Simulation summary

According to r²SCAN on r²SCAN+rVV10 geometries, a surface Cu atom (bonded to 9 Cu, and to Sb of the adsorbate; level with the adsorbate-free surface's top heavy atom; one of 3 alike) beside intact adsorbed SbMe3 on bare Cu(111) (coverage 1.14 per nm²) has an initial-state Bader charge of Cu (no core hole) of -0.04 e and a final-state partial charge on Cu from Bader analysis, including the charge of the core hole of 0.46 e.